Calculated properties

crystal	symmetry	functional	remark	ΔEf [eV/atom]	experiment
chalcopyrite ZnSiP2	I-42d	r2SCAN+D3(BJ)	doubtful: it includes the strain energy of another functional's geometry	-0.40	formation enthalpy -123.9 kJ/mol
CdRhSr₂N	P4/mmm, tetragonal	PBEsol	-	-0.51	-
ZnRb₂GeSe₄	P4/nbm, tetragonal	BEEF-vdW	-	-0.83	-
PbMg2Se2Te	Immm	LDA	doubtful: it includes the strain energy of another functional's geometry	-0.88	-
Bi4Se4TeS	C2/m	rev-vdW-DF2	-	-0.35	-
WNiSb₂	P6₃/mmc, hexagonal	HSE06	-	0.16	-
Cd₂Sn₂SeTe₃	I4/mmm, tetragonal	PET-MAD-S 1.6 (machine-learned potential)	-	-0.38	-
SnPb₂S₂Te	I4/mmm, tetragonal	LDA	doubtful: it includes the strain energy of another functional's geometry	-0.43	-
Zn₂Pb₆TeSSe₆	I4mm, tetragonal	r2SCAN	-	-0.52	-
Zn₅Ag	I4/mcm, tetragonal	HSE06	-	0.08	-
BeSnPbSe₃	I4mm, tetragonal	PBEsol+SOC	doubtful: it includes the strain energy of another functional's geometry	-0.28	-
Al₄N₃P	Cm, monoclinic	PBEsol	-	-1.01	-
Fe9Ge	C2/m	PBEsol	-	-0.06	-
Ag3PTe2S2	Pc	PBEsol	-	-0.05	-
Au5Cu3	P4/mmm	LDA	-	-0.05	-
Tl₄SrBaSe₄	P2/m, monoclinic	rVV10	-	-1.06	-
PbHgEu	P6₃mc, hexagonal	PBEsol	-	-0.55	-
InNi₂CoSb	P3m1, trigonal	PET-OMat-S (machine-learned potential)	-	-0.02	-
Cd₄HgSSe₄	R3m, rhombohedral	PBEsol	-	-0.49	-
Cs2GeF6	Fm-3m	LDA	-	-2.99	-
PtNbSi	Imma, orthorhombic	MACE-MPA-0 (machine-learned potential)	-	-0.59	-
TaCrCa₂O₆	C2/m, monoclinic	r2SCAN	-	-3.15	-
TaSrNO₂	Ima2, orthorhombic	PBEsol	-	-2.52	-
Au₄CaP₂	Cmmm, orthorhombic	r2SCAN	-	-0.35	-